Compound & Symmetry & Case & Method & Remark & Surface formation energy [J m-2] \\
\hline
Rb2Cd2Si2O7 & P-31m & (10-10) surface & r2SCAN+rVV10 & - & 0.77 \\
Rb2HgAsBr6(110) slab & Fm-3m & - & r2SCAN+rVV10 & - & 0.17 \\
tetragonal MnAg$_{2}$GeS$_{4}$ & I-4 & (110)-oriented surface & r²SCAN & - & 0.63 \\
monoclinic Ni$_{6}$FeZr$_{2}$ & C2/m & (26-1)-oriented surface & r²SCAN & - & 2.40 \\
tetragonal Ga$_{6}$AgCa & P4/mmm & (112)-oriented surface & r²SCAN & - & 0.78 \\
Pb(OH)Cl & C2/m & (113) surface & r2SCAN+rVV10 & - & 0.34 \\
BaGa2B2O7 & Cmcm & (131) surface & r²SCAN & - & 1.03 \\
tetragonal In$_{16}$Ni$_{3}$Ca$_{4}$ & P4/mmm & (110)-oriented surface, spin-unpolarized & r²SCAN & - & 0.72 \\
monoclinic Sn$_{4}$TiHf$_{3}$O$_{12}$ & Pm & (100)-oriented surface & r²SCAN & may be polar & 0.77 \\
V12CrSi3 & Pmmm & (100) surface & r²SCAN & - & 2.58 \\
α-arsenic telluride & C2/m & (401)-oriented surface & r2SCAN+rVV10 & - & 0.23 \\
monoclinic CdCu$_{2}$SiSe$_{3}$S & Cm & (11-2)-oriented surface & r²SCAN & - & 0.45 \\
orthorhombic palladium monogermanide & - & (101)-oriented surface & r²SCAN & - & 1.20 \\
orthorhombic GaLa$_{2}$P & Cmcm & (111)-oriented surface & r²SCAN & - & 0.77 \\
tetragonal AgYSb$_{2}$ & P4/nmm & (102)-oriented surface & r²SCAN & - & 0.70 \\
rhombohedral Al$_{2}$Zn$_{3}$S$_{6}$ & R3 & (01-12)-oriented surface & r²SCAN & - & 0.72 \\
hexagonal GaMgNd & P-62m & (11-20)-oriented surface & r²SCAN & - & 1.14 \\
tetragonal Pd$_{4}$LaSb$_{2}$ & P4$_{2}$/mnm & (110)-oriented surface & r²SCAN & - & 0.99 \\
cubic InNiSb & F-43m & (110)-oriented surface, spin-unpolarized & LDA & - & 0.83 \\
orthorhombic Al$_{9}$Co$_{3}$Y$_{2}$ & Cmcm & (110)-oriented surface, spin-unpolarized & r²SCAN & - & 1.68 \\
CrAs & P63/mmc & (20-23) surface & r²SCAN & - & 1.34 \\
orthorhombic Sn$_{2}$InNa & P2$_{1}$2$_{1}$2$_{1}$ & (011)-oriented surface & r²SCAN & - & 0.51 \\
orthorhombic Mg$_{4}$BaSi$_{2}$ & Cmmm & (061)-oriented surface & r²SCAN & - & 0.77 \\
orthorhombic ZnIrHf & Pnma & (001)-oriented surface & r²SCAN & - & 2.03 \\
WMn3B4 & Pm & (011) surface & r²SCAN & - & 2.87 \\
tetragonal ZnSb$_{2}$O$_{6}$ (zinc antimonate) & P4$_{2}$/mnm & (100)-oriented surface & r²SCAN & - & 1.33 \\
triclinic Cu$_{5}$Pd$_{4}$Sb & P-1 & (01-1)-oriented surface & r²SCAN & - & 1.31 \\
hexagonal InRhEr & P-62m & (10-10)-oriented surface & r²SCAN & - & 1.37 \\
orthorhombic ZnHf$_{2}$C & Cmcm & (001)-oriented surface & r²SCAN & - & 1.85 \\
orthorhombic SnBa$_{2}$ & Pnma & (111)-oriented surface & r2SCAN+rVV10 & - & 0.58 \\
rhombohedral Ti$_{3}$N & R-3c & (11-23)-oriented surface & r²SCAN & - & 2.23 \\
monoclinic CdSb$_{2}$S$_{4}$ & C2/m & (20-3)-oriented surface & r²SCAN & - & 0.24 \\